Simulation summary

r2SCAN+U+rVV10 gives Fe4Ge3F24 (R-3) a largest atomic moment of 4.08 μB, a magnetisation of 0.32 T and a lead of parallel spins over the best other order of -67.2 meV per magnetic atom.
r²SCAN predicts that ZrTcO4 (I-4m2) has a volume of 13.3 Å³ per atom.
r2SCAN+U predicts that Mn2FeMoO6 (R3) has a density of 5.36 g/cm³ and an energy above competing phases of 48 meV/atom.
r2SCAN+rVV10 predicts that PdFe2S4 (Fd-3m) has an energy of formation of -0.41 eV per atom.
r²SCAN predicts that NbO2F (R3m) has an electronic permittivity by r2SCAN of 3.11.
r²SCAN gives CoFeSi (P-62m) a self-consistent anisotropy field in r2SCAN of 2.6 T, a self-consistent magnetic hardness κ in r2SCAN of 1.12, a self-consistent bound on the energy product in r2SCAN of 221 kJ/m³ and a magnetisation μ0M in r2SCAN of 1.05 T.
r²SCAN predicts that the (101) surface of Co3NiAlSi3 (Pm) has a surface energy of 2.00 J/m².
r²SCAN predicts that BaCr2O4 (Fd-3m) has a computed band gap of 2.21 eV.
r²SCAN gives ScGa2AlO6 (R3) a shear modulus of 102 GPa and a Young's modulus of 264 GPa.
r²SCAN predicts that the (114) Pt3Ir3Zr2 surface (P4mm) has a surface energy of 2.34 J/m².
r²SCAN predicts that Au2Mo4Ca (Imma) has a density of 10.72 g/cm³, an energy above competing phases of 92 meV/atom, a cohesive energy of 4.73 eV/atom and a states at Fermi level of 0.50 per eV per atom.
r²SCAN gives Y4ZrSi (P-1) an energy of formation of -0.29 eV per atom.
r²SCAN gives WTiO4 (C2/m) a bulk modulus of 240 GPa.
r²SCAN predicts that Al2ZnSiO6 (P-31m) has a computed least direct gap of 5.65 eV.
r²SCAN gives Ga3PtLa5P (Imm2) a bulk modulus of 62 GPa.
r2SCAN+rVV10 predicts that ZnScInSe4 (I4/mcm) has a density of 5.47 g/cm³, an energy above competing phases of 264 meV/atom, a cohesive energy of 3.69 eV/atom and a states at Fermi level of 0.04 per eV per atom.
HSE06 gives Si8C3F22 (C2) a computed band gap of 7.76 eV.
r2SCAN+rVV10 predicts that HfO7N2 (I-4) has a density of 3.79 g/cm³, an energy above competing phases of 78 meV/atom and a cohesive energy of 4.87 eV/atom.
a test of r2SCAN+U's magnetic order (no splitting calculated) gives rhombohedral CoLaO3 (remark: not an altermagnet) a mean altermagnetic splitting in HSE06 of 0.000 eV.
HSE06 gives Os2MgO6 (Pnn2) a computed band gap of 1.80 eV.
r²SCAN gives TiSeF8 (P21/c) an energy of formation of -2.72 eV per atom.
r²SCAN predicts that InPdF5 (P21/c) has a largest atomic moment of 1.40 μB, a magnetisation of 0.00 T and a lead of parallel spins over the best other order of -21 meV per magnetic atom.
r2SCAN+rVV10 gives CuTiO5Te (P21/c) a volume of 11.8 Å³ per atom.
r²SCAN gives CuPtHf (Pnma) a shear modulus of 67 GPa and a Young's modulus of 179 GPa.
r2SCAN+rVV10 gives Rb5S4F (I4/mcm) a computed least direct gap of 2.07 eV.
r²SCAN gives Mo9Ge (P-1) a density of 10.05 g/cm³, an energy above competing phases of 60 meV/atom and a states at Fermi level of 0.52 per eV per atom.
r²SCAN predicts that Ir8Mn (I4/mmm) has a net moment of 0.13 μB per atom.
r²SCAN gives SnTiBaO5 (Pbam) (no spin) a volume of 14.2 Å³ per atom.
r²SCAN gives AlCoMn (P4mm) (remark: the magnetic order is undecided) a net moment of 0.00 μB per atom.
r²SCAN predicts that Al6Au4Sm (I4/mmm) has a volume of 18.9 Å³ per atom.
r²SCAN gives W4Na2O13 (P-1) a computed least direct gap of 3.08 eV.
r2SCAN+D4 predicts that WO2I2 (C2/c) has a computed band gap of 0.00 eV.